| formula | space group | case | method | remark | result |
|---|---|---|---|---|---|
| monoclinic ZrO2 | P21/c | Ga on Zr's site next to Ta on Zr's site, charge -1, spin 1/2, about C1 symmetry, nucleus: O with 1 Ta at 2.02 Å and 2 Zr at 2.11 to 2.15 Å, 2.02 Å from the atom with the most spin | r²SCAN on HSE06 geometries | in a test radical the isotropic part was over 25% off the all-electron value | ¹⁷O isotropic hyperfine coupling constant 0.23 MHz; uniaxial hyperfine constant b of the oxygen-17 nucleus (A∥ = a + 2b) -2.34 MHz |
| reaction AlH2(Me-amd)* → AlH2* + Me-amd* on Al-terminated NiAl(100) | - | Me-amd: N,N'-dimethylacetamidinate | optB88-vdW//rev-vdW-DF2 | this method puts whole depositions too far uphill | reaction energy with each species adsorbed separately 0.16 eV |
| Hf(NMe2)4 adsorbed on fluorinated rutile GeO2(110), with 5.6 terminal F and 5.6 bridging F per nm² | - | coverage 0.93 per nm², intact | r²SCAN+rVV10 | the gap nearly closes, so it's sensitive to the cell and method; a lower structure may have been missed | adsorption energy contribution from nonlocal vdW correlation -0.92 eV |
| wurtzite GaN | P63mc | As on N's site next to Ca on Ga's site, charge 0, spin 1/2, about C3v symmetry | r²SCAN on HSE06 geometries | - | net spin magnetization summed over all As sites 0.56 electrons; net spin magnetization summed over all Ca sites 0.09 electrons; net spin magnetization summed over all Ga sites 0.03 electrons; net spin magnetization summed over all N sites 0.32 electrons |